Calculated properties

Q: What does HSE06+D3(BJ) give for an Ag substitutional on As (Ag<sub>As</sub>) (6-fold site) in α-As<sub>2</sub>Te<sub>3</sub> (space group No. 12) (1 in 12) (remark: doubtful: it includes the strain energy of another functional's geometry)?
A: The ΔE<sub>sub</sub> is 0.77 eV.

Q: What does PET-OMat-S (machine-learned potential) give for a Ni substitutional on Ru (Ni<sub>Ru</sub>) in N<sub>2</sub>Ru (space group No. 58) (1 in 8)?
A: The ΔE<sub>sub</sub> is 0.03 eV.